Computed values

We ran PBEsol on the trigonal MgPbS₃Sn (112̄0) surface in P3m1 (7.9 Å film) and found that its mean nearest-neighbour distance is 2.559 Å, its separation of the film's two opposite outermost atomic planes is 6.491 Å and its minimum distance between any two atoms is 2.450 Å.
We ran HSE06 on the (11-20) surface of CuAl3 in R-3m (7.0 Å film) (remark: doubtful: it includes the strain energy of another functional's geometry) and found that its surface energy is 1.04 J m⁻².
We ran r2SCAN on a neutral Al-on-As antisite (site 2 of 2) in Al7As4Sb3 in Imm2 (28-atom cell, from the pure elements) (remark: doubtful) and found that its formation enthalpy is 3.73 eV.
We ran HSE06 on V2TiMoO8 in Cmm2 and found that its highest spin magnetic moment among all atomic sites is 1.473 Bohr magnetons.
When the monoclinic CN₅Nb₄Ta₂ (100) surface in C2/m (5.6 Å film) is calculated with HSE06, the WF is 3.39 eV.
We ran PBEsol on Bi4SnSiO10 in Cm and found that its mean atomic volume is 14.7 Å^3/atom.
We ran r²SCAN+D3(BJ) on a radium dopant on a lanthanum site (Ra_La) (6-fold site) in monoclinic AgLa₃O₆ in P2/m (1 in 12) and found that its substitution energy E_sub is 5.31 eV.
When monoclinic Fe₇MnNi₂Pd₆ in C2 is calculated with PBEsol (remark: doubtful: the cell and its end members may not have kept one structure), the formation energy referenced to the I4/mmm phases of Mn₄Pd₃Ni and Fe₄Pd₃Ni is 10.36 meV/atom.
We ran PBEsol on tetragonal In₂MgSc₃ in P4/mmm and found that its E_f is -0.36 eV/atom.
We ran PBEsol+DMFT on Nb2GaC MAX phase in P63/mmc and found that its largest local d moment surviving at long times in the paramagnet is 0.059 Bohr magnetons and its largest instantaneous d-shell magnetic moment is 1.695 Bohr magnetons.
When a tin dopant on a platinum site (Sn_Pt) in cubic Bi₂Pt₃Se₂ in I2₁3 (1 in 12) is calculated with PBEsol, the substitution energy E_sub is 1.11 eV.
We ran SevenNet-0 (machine-learned potential) on rhombohedral AgIrLa₂ in R3̄m and found that its frequency of the lowest Γ-point optical mode (negative values denote imaginary frequencies) is 66.18 cm⁻¹.
We ran HSE06 on a bromine dopant on an iodine site (Br_I) in γ-Ag₃IS (1 in 9) and found that its calculated largest gap near EF is 1.624 eV and its calculated ε(lowest unoccupied) − ε(highest occupied) is 1.624 eV. In the lab, undoped Ag3IS (β, Pm-3m) shows an optical gap of 1.11 eV (298 K, annealed, photoacoustic spectroscopy).
When a phosphorus dopant on an antimony site (P_Sb) (site 2 of 3) in triclinic BiSb₃Se₄Te₂ in P1 (1 in 9) is calculated with BEEF-vdW, the substitution energy E_sub is 0.76 eV.
When orthorhombic Co₂Ge in Pnma is calculated with SOGGA, the net spin moment is 0.36 μB per atom.
We ran r2SCAN on rhombohedral Fe₄Mn₂Ni in R3̄m and found that its density of states within about 0.2 eV of the Fermi energy is 1.442 states/eV per atom, its VRH shear modulus G is 154.3 GPa, its Hill Young's modulus EH is 395.1 GPa, its C11 is 569.6 GPa, its C12 is 203.9 GPa and its C13 is 135.1 GPa.
When a neutral carbon interstitial defect (Cᵢ) in tetragonal Ca₄Sr₃Zn in P4/mmm (32-atom cell, from the pure elements) is calculated with PET-MAD-S 1.6 (machine-learned potential), the formation enthalpy is 0.86 eV.
We ran PBEsol on cubic AuSnTa₆ in Pm3̄ and found that its calculated electronic band gap is 0.00 eV.
We ran r2SCAN on MoGe5N8 in Pmma (close pair) (remark: doubtful) and found that its defect–defect interaction energy (negative if attractive) is -1.194 eV.
We ran r²SCAN+D3(BJ) on Sr3Zn3Si2Ge in R32 and found that its calculated electronic band gap is 0.00 eV.
When the cubic CoGaMnNb (110) surface in F4̄3m (10.4 Å film) is calculated with LDA, the net spin moment is 0.34 μB per atom.
We ran r²SCAN+rVV10 on Ag6SnSb in P-6m2 and found that its mean atomic volume is 18.8 Å^3/atom.
We ran PBEsol on the monoclinic Br₅Fr₂Na₃ (010) surface in C2/m (7.0 Å film) (remark: doubtful: the cell may not be fully relaxed) and found that its EA is 2.11 eV.
We ran r2SCAN on a manganese dopant on a silicon site (Mn_Si) in L12 Ni₃Si (1 in 8) and found that its lattice parameter a is 3.476 Å, its doped-site bond distance d_avg, averaged over the 12 nearest neighbours is 2.497 Å and its volume change per atom is 1.034 %.